Simulation summary

Formula, Symmetry, System, Theory, Remark, Result
α-AlF3(11-20), -, "reaction Al* + CO(g) → Al(CO)* at a top Al atom (originally bonded to 5 F), 1.39 nm² cell", rev-vdW-DF2//r2SCAN+rVV10, not checked against measurements, reaction energy of the ligand uptake step -0.75 eV
reaction 57/4 Mo3Si(s) + MoH2Cp2(g) → 19/4 Mo5Si3(s) + 10 Mo2C(s) + 6 H2(g), -, -, r2SCAN+rVV10//rev-vdW-DF2, "this method missed its lab check, putting depositions too far uphill", ΔE_elec of reaction -2.19 eV; reaction free energy at 200 °C with each gas at 1 bar -6.44 eV; reaction free energy at 300 °C with each gas at 1 bar -7.05 eV; reaction free energy at 400 °C with each gas at 1 bar -7.68 eV
CHCHCHCHC* → CHCHCHC* + CH* on Al/Ir-terminated IrAl(110), -, -, r2SCAN+rVV10//rev-vdW-DF2, not checked against measurements, "energy change of the surface reaction, each species adsorbed on its own 0.28 eV"
"hydroxylated α-Al2O3(0001), with 15.3 bridging OH per nm²", -, "surface O atom (bonded to H and 2 Al, and to Hf of the adsorbate; 0.1 Å above the adsorbate-free surface's top heavy atom) beside the adsorbed product of the step O-H* + O-HfCl3* → (O)2HfCl2* + HCl (earlier: HfCl4 binds at O-H and loses Cl as HCl), coverage 0.73 per nm²", r2SCAN on r2SCAN+rVV10 geometries, the product may have lower forms, "ground-state partial charge on O from Bader analysis -1.45 e; Bader charge on core-ionised O, counting the hole's positive charge -0.90 e"
"Mg and Ti co-doped wurtzite AlN (12.5% and 12.5% of cation sites, respectively)", -, "zero stress, one Al₃₆Mg₆Ti₆N₄₈ special quasirandom structure (SQS), single-domain", DFT-LDA, not checked against measurements, "e33 2.17 C/m2; e31 -0.69 C/m2; e15 -0.28 C/m2; e31,f -1.75 C/m2"
the gas-phase dissociation B(vinyl)Cl2⁺ → BCl2⁺ + C2H3, -, -, ωB97M-V//ωB97X-D3(BJ), not checked against measurements, reaction energy for dissociation at 0 K 2.14 eV
SnBr₂ + O channel of gas-phase SnOBr₂ dissociation, -, -, ωB97M-V//ωB97X-D3(BJ), not checked against measurements, ΔE_diss(0 K) 2.29 eV
tetragonal P42/nmc HfO₂ with Y substituting 6.25% of the cation sites and charge-compensating vacancies on 1.56% of the O sites, -, "epitaxial constraint: polar phase (001), biaxial strain -2%, orientation of lowest energy for this phase, 1 SQS, Hf₃₀Y₂O₆₃", GGA-PBEsol, not checked against measurements, "shortest pseudocubic lattice parameter 4.932 Å; pseudocubic lattice parameter bpc, with apc ≤ bpc ≤ cpc 5.110 Å; long-axis lattice parameter of the pseudocubic cell 5.136 Å"
S diffusing along the Σ11 (113)[1-10] STGB of fcc Rh, -, -, GGA-PBEsol, the same calculation in r2SCAN missed its lab check, diffusion barrier of the S_RhV_Rh pair along [1-10] 1.34 eV; diffusion barrier of the S_RhV_Rh pair along [33-2] 1.69 eV; S interstitial(cy) migration barrier along [1-10] 2.05 eV; S interstitial(cy) migration barrier along [33-2] 2.39 eV
transition state of the gas-phase protolysis Ru(EtCp)(dmpd) + N2H4 → Ru(NH2NH)(dmpd) + EtCpH, -, "singlet path; EtCpH: 1-ethylcyclopentadiene, dmpd: 2,4-dimethylpentadienyl", ωB97X-D3(BJ), -, r_H–C (forming bond) 1.39 Å; Mayer's bond order for the nascent hydrogen-carbon bond 0.53
"thermal ALD of MoSi2 on Si-terminated tetragonal MoSi2(112) from MoF5, then SiH4", -, "doses: 10 Pa for 2 s then 100 Pa for 10 s, with 5 s purges", a mean-field microkinetic model on optB88-vdW//rev-vdW-DF2 (worse than guessing on published processes), "this model missed its lab check; growth from the precursor alone may be false; saturation is unsure, as dense layers rebuild the surface; a dose's limit may be the assumed depth at some temperatures; near this end, growth that counts as self-limited may still rise with the dose", "minimum temperature of the ALD window, scanned from 50 to 400 °C 325 °C; upper temperature limit of the ALD window (scanned from 50 to 400 °C) 400 °C"
C, Fd-3m, "Ru on C's site, neutral, 1e20 defects/cm³", PBEsol (partly with r2SCAN force constants) + T-matrix and Boltzmann transport, "the same calculation in r2SCAN missed its lab check; from a small supercell, whose images affect the defect strongly", κL reduction at 300 K 77 %; Δ(1/κ) at 300 K 1.4 m K/kW
MnP-type NiSi, Pnma, "Al migration by the vacancy mechanism, path: the lowest for long-range travel along one line, on Ni's site, paired with a vacancy of Ni", RPBE, not checked against measurements, Em 2.26 eV
RuAl (CsCl-type) Σ7(321)[-111] STGB with Cl substituted for Ru, -, with 1.0 solute atoms per square nanometre, r2SCAN meta-GGA, not checked against measurements, "segregation energy at the most favorable site relative to the corresponding bulk RuAl site, negative if segregating -1.64 eV"
interstitial fluorine in amorphous indium gallium oxide (In:Ga = 3:1), -, "fluoride site at q = -1, bond lengths F–In 2.13 and 2.22 Å, F–Ga 2.33 Å, EF at the CBM, relative to ½F₂", HSE06 hybrid DFT, a learned potential made the glass; not checked against measurements; one site in one model, formation energy of the defect in the -1 charge state -2.74 eV
gas-phase reaction SnHBr3 → SnHBr2 + Br, -, -, CCSD(T)//PBE0-D3(BJ), -, ΔH_diss(298 K) of the bond 308.7 kJ/mol